Relaxed structures from a DFT study of an extra N atom in amorphous Mo2C

They can include metastable forms, forms that only their symmetry keeps from distorting, and reference structures, such as a clean host or a free molecule. Many lattices were held, and may come from another functional. Learned potentials proposed many of the starting structures, and made any amorphous part.

A cell of the glass with one added N atom (36 C, 72 Mo and 1 N atoms), relaxed in r2SCAN:
109
Lattice="10.9858 0.2019 0.1606 0.2023 10.9319 -0.0654 0.1575 -0.0646 11.2716" pbc="T T T"
C 1.889 0.237 0.176
Mo 10.905 1.402 0.161
C 6.766 1.701 0.26
Mo 1.286 6.638 0.343
Mo 0.915 9.496 0.342
Mo 6.151 8.911 0.405
Mo 2.934 1.911 0.586
Mo 5.628 6.063 0.947
C 9.702 3.01 0.991
Mo 0.571 3.816 1.011
Mo 5.626 3.331 1.058
Mo 8.287 4.673 1.084
Mo 8.35 7.366 1.114
Mo 9.183 9.974 1.053
C 10.506 7.975 1.159
Mo 3.524 8.042 1.368
Mo 5.421 0.55 1.562
Mo 8.38 1.487 1.578
Mo 3.283 4.763 1.796
C 10.52 0.207 2.033
C 1.359 5.564 2.117
C 4.831 9.539 2.054
Mo 2.905 10.495 2.111
C 2.232 2.976 2.246
C 7.595 9.13 2.195
C 6.669 4.626 2.334
Mo 10.316 6.305 2.543
Mo 1.014 1.354 2.763
C 4.155 6.667 2.796
Mo 0.409 8.886 2.814
Mo 5.991 7.923 2.952
Mo 9.686 3.477 3.188
Mo 3.82 2.261 3.498
Mo 7.541 10.777 3.543
C 5.559 0.967 3.613
Mo 6.682 2.772 3.594
Mo 5.063 4.983 3.624
Mo 2.167 6.871 3.639
C 8.489 1.743 3.703
Mo 1.182 4.134 3.687
Mo 7.745 5.55 3.918
Mo 8.641 8.223 3.85
Mo 4.664 10.244 4.115
Mo 9.897 0.182 4.243
C 2.563 0.616 4.186
C 10.625 7.516 4.216
C 6.949 7.402 4.786
Mo 1.858 9.761 4.752
C 4.98 3.284 4.96
C 1.667 5.519 5.149
C 3.225 8.352 5.1
C 10.617 3.739 5.159
Mo 4.825 7.138 5.207
C 8.697 9.81 5.171
Mo 0.9 1.761 5.34
Mo 10.075 5.796 5.34
Mo 8.689 2.919 5.596
Mo 5.74 1.422 5.776
Mo 3.436 4.586 5.855
Mo 6.744 9.275 5.915
C 8.214 4.994 5.979
Mo 10.388 8.638 6.019
C 10.129 1.14 6.223
N 5.048 10.477 6.179
Mo 6.306 4.216 6.308
Mo 3.112 0.778 6.373
Mo 1.888 7.108 6.389
C 2.415 2.759 6.645
Mo 0.91 4.18 6.618
Mo 7.558 6.862 6.781
Mo 8.421 0.192 6.88
C 5.562 7.802 7.058
Mo 0.771 10.494 7.093
Mo 3.702 9 7.194
Mo 4.065 2.976 7.913
Mo 4.943 5.918 7.907
Mo 10.464 6.79 7.939
Mo 6.963 2.263 7.995
Mo 10.096 2.276 8.008
Mo 8.761 4.612 8.044
Mo 5.29 0.076 8.182
C 3.148 7.179 8.163
Mo 8.59 8.883 8.263
C 10.747 8.963 8.296
C 10.813 4.432 8.558
Mo 1.889 5.649 8.736
C 8.55 1.136 8.87
Mo 6.165 8.582 8.851
Mo 2.556 0.551 8.969
C 0.555 1.053 8.951
Mo 1.703 8.48 8.985
Mo 1.264 3.009 9.477
Mo 10.257 10.787 9.531
C 3.25 2.431 9.743
Mo 6.223 4.408 9.674
Mo 7.583 6.646 9.982
C 8.304 4.652 10.148
Mo 5.231 1.721 10.198
Mo 4.311 7.028 10.173
C 5.733 10.34 10.18
Mo 10.294 5.416 10.342
Mo 10.238 8.037 10.313
Mo 7.663 10.901 10.264
Mo 8.536 2.591 10.424
Mo 3.657 4.387 10.508
C 8.219 8.764 10.506
C 1.425 4.78 10.597
Mo 3.798 9.941 10.566
C 2.641 8.191 10.837

A cell of the glass with one added N atom (36 C, 72 Mo and 1 N atoms), relaxed in r2SCAN:
109
Lattice="10.9858 0.2019 0.1606 0.2023 10.9319 -0.0654 0.1575 -0.0646 11.2716" pbc="T T T"
C 1.89 0.231 0.241
Mo 10.902 1.4 0.151
C 6.751 1.637 0.263
Mo 1.279 6.65 0.331
Mo 0.908 9.501 0.346
Mo 6.132 8.908 0.374
Mo 2.946 1.883 0.631
C 9.717 3.011 0.989
Mo 0.599 3.805 1.009
Mo 5.625 6.081 0.986
Mo 9.151 9.957 1.038
Mo 5.658 3.279 1.057
Mo 8.3 4.669 1.096
Mo 8.344 7.371 1.135
C 10.485 7.975 1.156
Mo 3.527 8.052 1.383
Mo 5.441 0.486 1.579
Mo 8.388 1.479 1.576
Mo 3.261 4.757 1.83
C 10.48 0.211 2.013
C 1.341 5.57 2.108
C 4.82 9.515 2.103
C 7.572 9.159 2.197
Mo 2.924 10.469 2.158
C 2.21 2.96 2.273
C 6.673 4.601 2.32
Mo 10.314 6.324 2.555
Mo 0.993 1.328 2.768
C 4.144 6.659 2.794
Mo 0.389 8.92 2.804
Mo 5.999 7.945 2.943
Mo 9.684 3.468 3.176
Mo 3.822 2.22 3.507
C 5.519 0.928 3.61
Mo 6.696 2.763 3.582
Mo 5.093 4.995 3.613
Mo 2.113 6.914 3.611
Mo 7.508 10.788 3.587
C 8.48 1.74 3.707
Mo 1.173 4.152 3.687
Mo 7.762 5.556 3.878
Mo 8.637 8.254 3.873
C 2.537 0.622 4.207
C 10.631 7.544 4.214
Mo 9.86 0.193 4.259
Mo 4.618 10.17 4.316
C 6.952 7.396 4.762
Mo 1.82 9.777 4.769
C 4.957 3.275 4.905
C 10.624 3.743 5.15
C 1.714 5.525 5.138
C 3.243 8.398 5.059
Mo 4.806 7.142 5.151
C 8.668 9.818 5.225
Mo 0.886 1.774 5.347
Mo 10.106 5.822 5.341
Mo 8.722 2.912 5.6
Mo 5.719 1.371 5.733
Mo 3.44 4.575 5.827
C 8.284 5.029 5.942
Mo 6.64 9.288 5.896
Mo 10.385 8.648 6.026
Mo 6.399 4.216 6.108
C 10.13 1.129 6.238
Mo 3.15 0.782 6.368
Mo 1.921 7.132 6.373
Mo 0.915 4.199 6.614
C 2.381 2.736 6.676
Mo 7.597 6.886 6.758
Mo 8.386 0.232 6.894
C 5.578 7.812 7.011
Mo 3.754 9.04 7.094
Mo 0.795 10.468 7.116
Mo 4.944 5.99 7.842
Mo 10.514 6.792 7.947
Mo 5.372 0.112 7.984
Mo 10.099 2.278 8.023
Mo 3.993 2.95 7.973
N 5.672 4.068 7.991
Mo 6.896 2.299 8.067
Mo 8.768 4.638 8.061
C 3.181 7.212 8.164
Mo 8.594 8.876 8.236
C 10.765 8.962 8.302
C 10.815 4.458 8.539
Mo 1.92 5.648 8.726
Mo 6.168 8.578 8.814
Mo 2.575 0.524 8.933
C 8.523 1.181 8.87
C 0.571 1.045 8.956
Mo 1.74 8.479 8.99
Mo 1.282 3.001 9.445
Mo 10.238 10.801 9.524
C 3.237 2.406 9.808
Mo 6.312 4.395 9.881
Mo 7.55 6.655 9.992
C 5.719 10.334 10.043
Mo 5.195 1.611 10.22
C 8.358 4.677 10.17
Mo 4.334 6.994 10.165
Mo 7.65 10.873 10.239
Mo 10.315 5.436 10.334
Mo 10.235 8.051 10.306
Mo 8.498 2.586 10.461
C 8.209 8.76 10.493
Mo 3.604 4.371 10.637
C 1.422 4.778 10.585
Mo 3.81 9.947 10.59
C 2.657 8.186 10.848

A cell of the glass with one added N atom (36 C, 72 Mo and 1 N atoms), relaxed in r2SCAN:
109
Lattice="11.0357 -0.1371 0.2973 -0.1368 11.0292 0.0836 0.2984 0.0854 11.1319" pbc="T T T"
Mo 2.174 8.831 0.225
Mo 1.988 5.677 0.444
Mo 4.421 7.127 0.432
Mo 1.969 0.895 0.473
Mo 9.328 0.892 0.938
Mo 8.319 4.02 0.887
C 7.56 8.129 0.988
Mo 6.608 0.292 1.38
C 0.062 5.07 1.389
Mo 0.26 2.981 1.468
C 0.218 0.659 1.713
Mo 10.799 6.93 1.751
C 3.483 1.348 1.876
Mo 3.141 3.371 1.912
Mo 5.512 4.843 1.978
C 3.466 5.794 1.951
Mo 3.66 10.323 1.956
Mo 5.819 8.709 2.093
Mo 8.774 9.272 2.192
Mo 7.702 6.492 2.443
Mo 0.644 9.703 2.5
C 8.305 0.239 2.625
Mo 2.71 7.719 2.671
C 7.478 4.406 2.806
Mo 7.703 2.342 3.005
Mo 1.351 5.209 3.039
Mo 5.124 1.745 3.145
C 1.528 3.161 3.25
Mo 1.802 1.111 3.275
C 10.124 8.192 3.321
C 4.606 3.685 3.526
C 4.119 8.907 3.566
Mo 10.003 0.909 3.728
Mo 3.821 5.53 4.056
Mo 9.084 4.889 4.206
Mo 5.744 7.366 4.284
Mo 0.529 7.554 4.293
Mo 7.589 10.183 4.409
Mo 5.043 10.48 4.449
C 9.115 2.781 4.609
C 0.092 5.443 4.622
C 7.476 6.224 4.596
Mo 6.307 4.302 4.74
C 3.528 0.874 4.79
Mo 0.124 3.297 4.805
Mo 2.268 10.005 4.766
Mo 3.086 3.002 4.918
Mo 8.7 7.904 4.96
Mo 3.494 7.905 5.463
C 9.15 0.254 5.576
Mo 7.424 1.614 5.563
Mo 10.737 10.03 5.757
Mo 1.891 5.488 5.905
Mo 4.932 1.615 6.305
C 1.603 3.421 6.316
C 4.731 3.809 6.346
C 10.379 8.03 6.322
C 6.137 10.828 6.28
Mo 8.631 3.549 6.606
Mo 5.881 8.72 6.577
Mo 10.267 5.898 6.688
Mo 7.462 5.99 6.698
Mo 1.405 1.34 6.862
C 1.444 10.291 6.886
Mo 4.762 5.866 6.987
C 2.817 6.894 7.138
C 7.745 7.964 7.149
Mo 1.173 8.261 7.098
Mo 8.246 9.961 7.066
Mo 3.767 10.407 7.054
Mo 9.785 1.315 7.338
Mo 3.161 3.431 7.724
Mo 0.198 4.001 7.743
Mo 6.091 3.499 7.908
Mo 6.513 0.18 8.335
Mo 9.43 7.705 8.389
C 5.21 9.483 8.539
C 9.45 2.943 8.621
C 6.427 5.549 8.58
Mo 3.687 8.089 8.615
C 8.703 0.11 8.75
Mo 2.004 5.771 8.68
Mo 10.604 10.178 8.683
C 2.245 1.704 8.788
Mo 8.613 4.877 9.027
C 10.601 5.875 8.966
Mo 6.549 7.673 8.974
Mo 2.027 10.559 9.107
Mo 4.323 1.262 9.305
C 4.563 3.296 9.543
Mo 0.261 1.877 9.578
Mo 4.465 5.372 9.594
Mo 0.753 7.765 9.79
Mo 8.249 1.807 9.97
C 2.965 7.059 10.199
C 9.999 8.768 10.163
Mo 2.534 3.341 10.358
N 7.453 3.782 10.438
C 6.214 0.841 10.493
Mo 8.251 9.843 10.458
Mo 5.323 9.833 10.642
Mo 10.976 4.703 10.785
Mo 6.773 5.746 10.806
C 3.472 10.734 10.815
Mo 9.165 6.953 11.025
C 6.768 8.098 11.141
C 10.116 2.838 11.246
Mo 5.846 2.861 11.175
Mo 11.018 10.112 11.451

A cell of the glass with one added N atom (36 C, 72 Mo and 1 N atoms), relaxed in r2SCAN:
109
Lattice="11.0357 -0.1371 0.2973 -0.1368 11.0292 0.0836 0.2984 0.0854 11.1319" pbc="T T T"
Mo 2.176 8.804 0.261
Mo 1.952 0.89 0.506
Mo 1.977 5.648 0.511
Mo 4.432 7.091 0.514
Mo 8.538 4.217 0.941
Mo 9.27 0.959 0.96
C 7.57 8.176 1.005
Mo 6.472 0.55 1.353
Mo 0.299 2.994 1.512
C 0.002 5.047 1.493
C 0.166 0.665 1.731
C 5.54 2.612 1.746
Mo 10.772 6.901 1.772
Mo 3.211 3.27 1.896
C 3.533 5.673 2.023
Mo 3.626 10.283 1.995
C 3.32 1.232 2.061
Mo 5.566 4.742 2.073
Mo 5.837 8.799 2.114
Mo 8.766 9.328 2.225
Mo 7.673 6.556 2.474
Mo 0.637 9.681 2.471
C 8.158 0.303 2.608
Mo 2.731 7.656 2.723
C 7.526 4.47 2.836
Mo 7.552 2.409 3.066
Mo 1.522 5.166 3.085
C 1.548 3.132 3.258
C 10.13 8.229 3.33
Mo 1.656 1.081 3.369
Mo 4.91 1.707 3.465
C 4.131 8.86 3.576
Mo 9.881 0.944 3.713
Mo 9.144 4.93 4.157
Mo 4.038 5.339 4.15
Mo 5.75 7.354 4.277
Mo 0.527 7.547 4.296
Mo 7.528 10.169 4.401
Mo 4.975 10.448 4.52
C 9.098 2.811 4.599
C 0.148 5.447 4.609
C 7.512 6.248 4.646
Mo 0.104 3.323 4.799
Mo 2.241 9.946 4.778
Mo 3.011 3.033 4.897
Mo 6.391 4.382 4.86
Mo 8.711 7.914 4.94
C 3.336 0.851 5.031
Mo 7.401 1.636 5.55
Mo 3.502 7.872 5.471
C 9.124 0.256 5.565
Mo 10.732 10.047 5.757
Mo 1.908 5.501 5.922
C 4.598 3.981 6.122
Mo 4.915 1.687 6.321
C 1.57 3.43 6.315
C 10.379 8.038 6.321
C 6.082 10.861 6.308
Mo 8.662 3.566 6.618
Mo 5.862 8.734 6.624
Mo 10.289 5.888 6.68
Mo 1.504 1.311 6.792
Mo 7.495 6 6.773
C 1.415 10.258 6.933
Mo 4.784 5.934 7.049
Mo 1.161 8.242 7.107
Mo 8.238 9.963 7.066
Mo 3.741 10.426 7.055
C 2.812 6.907 7.174
C 7.715 7.979 7.212
Mo 9.78 1.31 7.321
Mo 3.181 3.478 7.685
Mo 6.068 3.565 7.758
Mo 0.203 3.989 7.751
Mo 6.515 0.161 8.332
Mo 9.452 7.711 8.36
C 9.477 2.941 8.637
C 6.455 5.551 8.643
C 5.205 9.473 8.58
C 8.695 0.132 8.741
Mo 2.002 5.778 8.702
Mo 3.686 8.085 8.663
Mo 10.594 10.194 8.658
C 2.198 1.738 8.757
C 10.62 5.859 8.957
Mo 6.548 7.685 9.037
Mo 8.643 4.9 9.062
Mo 2.007 10.571 9.143
Mo 4.276 1.262 9.258
C 4.475 3.304 9.43
Mo 4.465 5.367 9.613
Mo 0.752 7.778 9.824
Mo 11.262 1.734 9.851
Mo 8.219 1.862 9.932
C 9.999 8.803 10.136
Mo 2.484 3.301 10.343
C 2.984 7.027 10.257
C 6.196 0.876 10.405
Mo 8.261 9.894 10.47
N 7.609 3.867 10.586
Mo 5.319 9.861 10.675
Mo 11.023 4.718 10.787
C 3.451 10.734 10.845
Mo 5.87 2.939 10.901
Mo 6.767 5.774 10.866
Mo 9.183 7.037 11.025
C 6.741 8.133 11.191
C 10.184 2.851 11.278
Mo 10.988 10.156 11.456
